* solid Ti(O2CtBu)3(OtBu), molecular crystal, space group P21, 2 formula units per primitive cell: PBE0-D4//rev-vdW-DF2 (remark: the same calculation in rev-vdW-DF2 missed its lab check on differences between like compounds) sublimation energy excluding zero-point and thermal contributions 116.2 kJ/mol, heat of sublimation at 298 K (approximated as static energy − 2RT) 111.2 kJ/mol, D4 vdW part of the vibrationless sublimation energy 125.6 kJ/mol
* sublimation 1/2 Ga2(C7H10F6NO2)2(Me)4(s) → GaC9F6H16NO2(g) (C7H10F6NO2 has SMILES COCCNCC([O-])(C(F)(F)F)C(F)(F)F), molecular crystal, space group P21/c, 2 formula units per primitive cell, hypothetical packing copied from the In analogue: PBE0-D4//rev-vdW-DF2 (remark: the same calculation in rev-vdW-DF2 missed its lab check on differences between like compounds; the molecule's bonds changed as the crystal relaxed, so its structure may be wrong; the molecule's bonding changes as it leaves the crystal) sublimation energy excluding zero-point and thermal contributions 98.5 kJ/mol, heat of sublimation at 298 K (approximated as static energy − 2RT) 93.6 kJ/mol
* solid Pt(C8H8F6NO2)2 (C8H8F6NO2 has SMILES COCCN=C(C=C([O-])C(F)(F)F)C(F)(F)F), molecular crystal, space group P-1, 2 formula units per primitive cell, hypothetical packing copied from the Pd analogue, an ordered model of a disordered crystal: PBE0-D4//rev-vdW-DF2 (remark: the same calculation in rev-vdW-DF2 missed its lab check on differences between like compounds) sublimation energy excluding zero-point and thermal contributions 118.7 kJ/mol, heat of sublimation at 298 K (approximated as static energy − 2RT) 113.7 kJ/mol, D4 vdW part of the vibrationless sublimation energy 145.5 kJ/mol
* solid Ga(C3H9As)Br3 (C3H9As has SMILES C[As](C)C), molecular crystal, space group P21/m, 2 formula units per primitive cell: PBE0-D4//rev-vdW-DF2 (remark: the same calculation in rev-vdW-DF2 missed its lab check on differences between like compounds) sublimation energy excluding zero-point and thermal contributions 121.8 kJ/mol, ΔH_subl at T = 298 K 117.5 kJ/mol, D4 vdW part of the vibrationless sublimation energy 96.3 kJ/mol
* solid Zr(C6H7N2)2(NMe2)2 (C6H7N2 has SMILES CN=c1cccc[n-]1), molecular crystal, space group Fdd2, 2 formula units per primitive cell, hypothetical packing copied from the Ti analogue: PBE0-D4//rev-vdW-DF2 (remark: the same calculation in rev-vdW-DF2 missed its lab check on differences between like compounds) sublimation energy excluding zero-point and thermal contributions 113.7 kJ/mol, heat of sublimation at 298 K (approximated as static energy − 2RT) 108.8 kJ/mol, D4 vdW part of the vibrationless sublimation energy 134.4 kJ/mol
* solid As4O6 (SMILES O1[As]2O[As]3O[As]1O[As](O2)O3), molecular crystal, space group Fd-3m, 2 formula units per primitive cell: r2SCAN+rVV10//rev-vdW-DF2 (remark: the same calculation in rev-vdW-DF2 missed its lab check on differences between like compounds) sublimation energy excluding zero-point and thermal contributions 133.5 kJ/mol, ΔH_subl at T = 298 K 129.0 kJ/mol
* solid Co(C12H20P)(acac) (C12H20P has SMILES CC(C)(C)c1ccc(C(C)(C)C)[p-]1), molecular crystal, space group P-1, 2 formula units per primitive cell: rev-vdW-DF2 (remark: this method missed its lab check on differences between like compounds; this functional's sublimation energies depend on the pseudopotentials) sublimation energy excluding zero-point and thermal contributions 130.5 kJ/mol, heat of sublimation at 298 K (approximated as static energy − 2RT) 125.6 kJ/mol, E(unrelaxed isolated molecule) − E(crystal per molecule) 133.8 kJ/mol, conformational energy change from the in-crystal to the relaxed gas-phase geometry -3.3 kJ/mol
* sublimation Al2(C8H15N2)2(Et)4(s) → Al2(C8H15N2)2(Et)4(g) (C8H15N2 has SMILES CCC(C)N=C1CCC[N-]1), molecular crystal, space group P21/c, 2 formula units per primitive cell: r2SCAN+rVV10//rev-vdW-DF2 (remark: the same calculation in rev-vdW-DF2 missed its lab check on differences between like compounds) sublimation energy excluding zero-point and thermal contributions 167.6 kJ/mol, heat of sublimation at 298 K (approximated as static energy − 2RT) 162.7 kJ/mol
* solid Cu(C11H19O2)(C8H18Si2) (C11H19O2 has SMILES CC(C)CC(=O)C=C([O-])C(C)(C)C, C8H18Si2 has SMILES C[Si](C)(C)C#C[Si](C)(C)C), molecular crystal, space group P21/c, 4 formula units per primitive cell: rev-vdW-DF2 (remark: this method missed its lab check on differences between like compounds; this functional's sublimation energies depend on the pseudopotentials) sublimation energy excluding zero-point and thermal contributions 143.8 kJ/mol, ΔH_subl at T = 298 K 139.9 kJ/mol, E(unrelaxed isolated molecule) − E(crystal per molecule) 152.0 kJ/mol, conformational energy change from the in-crystal to the relaxed gas-phase geometry -8.2 kJ/mol
* solid Hf(C15H27NSi)(C5H5)(Me) (C15H27NSi has SMILES Cc1c(C)c(C)[c-]([Si](C)(C)[N-]C(C)(C)C)c1C), molecular crystal, space group Pna21, 4 formula units per primitive cell, hypothetical packing copied from the Zr analogue, an ordered model of a disordered crystal: r2SCAN+rVV10//rev-vdW-DF2 (remark: the same calculation in rev-vdW-DF2 missed its lab check on differences between like compounds) sublimation energy excluding zero-point and thermal contributions 128.3 kJ/mol, heat of sublimation at 298 K (approximated as static energy − 2RT) 123.3 kJ/mol
* sublimation Ti2(C3H9NSi)2(C5H4Me)2Cl2(s) → Ti2(C3H9NSi)2(C5H4Me)2Cl2(g) (C3H9NSi has SMILES C[Si](C)(C)[N-2]), molecular crystal, space group P-421c, 4 formula units per primitive cell: r2SCAN+rVV10//rev-vdW-DF2 (remark: the same calculation in rev-vdW-DF2 missed its lab check on differences between like compounds) sublimation energy excluding zero-point and thermal contributions 147.4 kJ/mol, heat of sublimation at 298 K (approximated as static energy − 2RT) 142.4 kJ/mol
* solid C12H32GeN4 (SMILES CC(C)[NH][Ge]([NH]C(C)C)([NH]C(C)C)[NH]C(C)C), molecular crystal, space group C2, 1 formula unit per primitive cell, hypothetical packing copied from the Si analogue: PBE0-D4//rev-vdW-DF2 (remark: the same calculation in rev-vdW-DF2 missed its lab check on differences between like compounds) sublimation energy excluding zero-point and thermal contributions 118.6 kJ/mol, heat of sublimation at 298 K (approximated as static energy − 2RT) 113.7 kJ/mol, D4 vdW part of the vibrationless sublimation energy 114.6 kJ/mol